When cubic iron platinum oxide Fe$_2$Pt$_2$O$_7$ [Fd$\bar{3}$m, #227] is calculated with r²SCAN+U, the volume is 10.4 Å³ per atom.
We ran r2SCAN on MnPtCu14 [Amm2] and found that its volume is 12.0 Å³ per atom.
We ran r²SCAN+U on tetragonal Ba$_2$Cu$_2$Cm$_2$Ti$_2$O$_{11}$ [P4/mmm, #123] and found that its volume is 12.7 Å³ per atom.
We ran r²SCAN+rVV10 on Na2BaAg2Sb2 [R-3m] and found that its volume is 27.4 Å³ per atom.